DFT results

1. NaAlAsH (P6_3mc, hexagonal), ε_[11-20] = +1%, uniaxial: evGW@r²SCAN theoretical direct gap Eg,dir 4.112 eV
2. Fr4AuBr3 (Cmmm, orthorhombic): r2SCAN meta-GGA average electron effective mass 0.56 mₑ
3. Cu2Ga2STe3 (C2), +1% biaxial strain in the (001) plane: r2SCAN meta-GGA E(ε) − E(0) 1.541 meV atom⁻¹, mean in-plane stress σ∥ (positive = tensile) 0.978 GPa
4. beta-GaS (P6_3/mmc, hexagonal): evGW0@r²SCAN theoretical direct gap Eg,dir 3.264 eV; vs observed: smallest direct gap 2.83 eV (single crystal, 298 K, peak position, possibly excitonic, reflection peak)
5. In2SnBi2 (C2/m, monoclinic), (100)-plane biaxial strain: +0.5%: DFT (PBEsol) E(ε) − E(0) 0.322 meV atom⁻¹, mean in-plane stress σ∥ (positive = tensile) 0.322 GPa
6. Ta2Co (I4/mcm, tetragonal): LAK density of states N(E) averaged over approximately EF ± 0.2 eV 0.934 states/eV per atom
7. CaSc2O4 (P2_1/m, monoclinic): r2SCAN meta-GGA average distance from the Sc site to its 6 nearest neighbors 2.108 Å
8. Y3ScO (Pm-3m, cubic): OFR2 mean atomic volume 22.6 Å3/atom
9. Ba2TiPdO6 (Fm-3m, cubic): rSCAN E_form -2.53 eV per atom
10. Ag2CuSiTe4 (I-42m, tetragonal): MACE-MPA-0 (machine-learned potential) (remark: without LO-TO splitting) highest phonon wavenumber at q = 0 (without LO–TO splitting) 302 1/cm
11. Ru2NiAl3 (P4/mmm, tetragonal), in the Ru2RhAl3 lattice: PBEsol+DMFT maximum dynamically screened moment of a d shell in the paramagnetic state 0.092 μB, maximum instantaneous local moment of a d shell 1.383 μB, quasiparticle mass enhancement 1/Z 1.177
12. WCo3 (I4/mmm, tetragonal): DFT-LDA magnetic moment per atom 0.26 μB per atom